Computed values

GaCu2InO4 (P-3m1) by DFT-PBE → conduction-band effective mass 0.45 m_e
HfSSe (Pm, #6), -0.5% isotropic strain within the (001) plane by PBE+D3(BJ) (remark: doubtful: the gap is so narrow that the bands may be inverted) → conduction-band effective mass 0.43 m_e
Mg5Zn2O7 (C2/m), +4.5% uniaxial strain along [010] by r2SCAN+D4 → conduction-band effective mass 0.33 m_e
beta-quartz silica, +2.4% biaxial strain in (0001), no Poisson relaxation by DFT-r2SCAN → conduction-band effective mass 0.51 m_e [experiment: SiO2 (amorphous): electron mass = 0.5 m_e (film, tunnelling effective mass, thermally grown thin oxide, Fowler-Nordheim tunnelling)]
Pb2ZrSnSe6 (Cm), +0.75% shear strain between [100] and [010] by DFT-PBE → conduction-band effective mass 0.59 m_e
orthorhombic perovskite magnesium metagermanate, [001] axis strained uniaxially by -1.5% by PBE+D3 → conduction-band effective mass 0.36 m_e
PbFCl-type BaClF by PW91 → conduction-band effective mass 0.57 m_e
ordered MgSn0.25Ge0.25Si0.5O3 (P1, #1) by DFT (LDA) → conduction-band effective mass 0.47 m_e
Sb2SeTe2, atomically thin sheet, under an in-plane biaxial strain of +2.25% by DFT-PBE → conduction-band effective mass 0.10 m_e
Sb2S3 (C2/m) by PBE+D3(BJ) → conduction-band effective mass 0.23 m_e
Ge2O6SnTi (R3m, #160) by DFT-PBEsol → conduction-band effective mass 1.25 m_e
WMo3S8, sheet by DFT-PBEsol → conduction-band effective mass 0.44 m_e
Al2PAs (R3m), at 4 GPa by DFT-PBEsol → conduction-band effective mass 0.30 m_e
BiFeO3 (bismuth ferrite) (R3m, #160) by DFT-r2SCAN → conduction-band effective mass 1.78 m_e
ordered W0.5Mo0.5SSe (P-6m2, #187) by DFT-r2SCAN → conduction-band effective mass 0.50 m_e
Lu4O12Ti3 (R-3, #148) by DFT-PBEsol → conduction-band effective mass 1.34 m_e